DFT results

Within CCSD(T)//ωB97X-D3(BJ), gaseous P(OMe)3 (name: trimethoxyphosphine) (remark: not checked against measurements) is found to have a VIE of 9.25 eV and an adiabatic ionization energy of 8.13 eV.